Calculated properties

| formula | symmetry | theory | calculated energy band gap [eV] |
|---|---|---|---|
| monoclinic Pt6Si5 | P21/m | r²SCAN | 0.00 |
| orthorhombic ZnPt2O5 | Pmn21 | HSE | 2.05 |